UCo2Ni3 (space group R3m) was studied in r²SCAN, where its formation energy from the elements equals -0.12 eV per atom. KBa4LaIn4O12 (space group Cmmm, orthorhombic) was studied in HSE06, where its formation energy from the elements equals -2.18 eV per atom. Within r²SCAN+rVV10, ZnBeTe2 (space group Pna21) is found to have a formation energy from the elements of -0.49 eV per atom. Within r²SCAN, Y2PtGe6 (space group Cmce) is found to have a formation energy from the elements of -0.66 eV per atom.